Ga6Al2TeSe7 (P3m1, #156) by HSE06@PBE -> calculated energy band gap 1.19 eV
Hf4ZrN5 (R-3m, #166) by DFT-PBEsol -> mean density of states in a window of roughly ±0.2 eV centred on EF 0.304 states/eV per atom